Q: What does harmonic transition-state theory on r²SCAN+rVV10//rev-vdW-DF2 give for the reaction Ru(dmpd)2* → Ru(CH3C(CH)CHC(CH2)CH3)(dmpd)* + H* on Ru(0001) precovered with 3.8 NH per nm² (1.59 nm² cell, dmpd: 2,4-dimethylpentadienyl) (remark: the same calculation in rev-vdW-DF2 missed its lab check on clean surfaces' barriers; the barrier may be too low, as DFT didn't follow the whole path; may be too fast, as any rise to the separated fragments isn't counted)?
A: The log10 kf(200 °C) in s⁻¹ is 13.0, the log10 kf(300 °C) in s⁻¹ is 13.0 and the log10 kf(400 °C) in s⁻¹ is 13.0.

Task: estimate the rev-vdW-DF2 result for Ti_5 on clean GaN(10-10) (most stable structure located, not reacted with the substrate) (remark: the same calculation in r2SCAN+rVV10 missed its lab check; rests on an intact structure that is metastable against reacting with the surface; the flat form isn't level).
Answer: cluster binding energy per atom vs. separated adatoms on the surface (positive = bound) -0.08 eV, detachment energy of one atom to an isolated adatom -0.39 eV, excess energy per atom relative to the bulk metal 0.61 eV and E_bind per atom, free-atom reference (positive = stable) 4.78 eV

Q: What does r2SCAN give for O_{i} diffusion in Sc-Al compound ScAl (Pm-3m) (at the top of the highest barrier on the 3D diffusion pathway, 1 Al and 2 Sc neighboring O) (remark: rough, from a coarse k-mesh)?
A: The defect relaxation volume is 13.1 Å3.

Q: What does HISS give for a Ga dangling bond (backed by two As and one O) with added Cl near the interface of Al2O3 on Ga-terminated GaAs(001) (site in GaAs, distance to interface 2 = 0.5 Å, lower (001) face terminated by cations, next to Al2O3) (remark: one site in one model; shallow levels aren't counted; a lower structure may be missing)?
A: The stable charge state q for EF anywhere in the GaAs band gap is 0.00 e.

Q: What does PBEsol give for fcc Rh symmetric tilt Σ5 (310)/[001] GB with Al solute (0.91 nm² per solute atom) (remark: only its sign in r2SCAN was checked against measurements)?
A: The solute-induced change in the work of separation per solute atom in the Rice-Wang model, lowest-energy site on either fracture surface (negative = embrittling) is -0.33 eV.

Q: What does B2GP-PLYP-D3(BJ)//ωB97X-D3(BJ) give for the gas-phase dissociative electron attachment e⁻ + TMDSO → (CH3)2SiHOSiH(CH2)CH3⁻ + H (parent molecule: 1,1,3,3-tetramethyldisiloxane) (remark: not checked against measurements)?
A: The 0 K thermochemical limit for the reaction is 2.97 eV.

Q: What does PBEsol on r²SCAN geometries give for Sc_Cd at the ISF on the (111) plane in cadmium telluride (CdTe) (F-43m) (q = +1) (remark: not checked against measurements)?
A: The dopant segregation energy at the site closest to the fault plane, taken from the side of the polar fault with the lower dopant energy, negative values meaning segregation is favored is -0.029 eV.

Q: What does LDA on r²SCAN+rVV10 geometries give for a freestanding SnO2 thin film with (110) surfaces and 5 cation layers derived from the orthorhombic α-PbO2-type structure (Pbcn) (pristine surface, indexed using lattice parameters 4.7, 5.7 and 5.2 Å) (remark: not checked against measurements)?
A: The specific surface energy (mean of both faces) is 1.5 J m⁻², the relative energy E_rel (bulk P42/mnm rutile = 0) is 408.2 meV per cation, the bulk energy of the corresponding polymorph with respect to rutile (P42/mnm) is 36.8 meV per cation and the absolute vacuum-level difference between the two surfaces is 0.00 eV.